First-principles data

cubic NiAl (Pm3̄m, cubic), carbon-oxygen complex with each atom occupying its own nickel vacancy in an off-centre position, CsCl-type structure, 108-site supercell, pair separation 2.76 Å (ideal site separation 2.86 Å), 2 shared host neighbours, C coordinated by 1 Ni and 4 Al, O by 4 Al and 1 Ni | r2SCAN (remark: not checked against measurements; the lone C has another site of nearly the same energy; may include binding to the vacancies beside the guests) | binding energy of the complex (positive if association is favoured) 0.428 eV
Rh (Fm-3m), F-O pair (F off-centre on a vacant Rh site and interstitial O), 108-site supercell | PBEsol on rescaled r2SCAN geometries (remark: not checked against measurements; may include binding to the vacancy beside F; the interaction reaches far, so further shells and periodic images may matter) | Eb of the most stable configuration found (Eb > 0 for attraction) 1.349 eV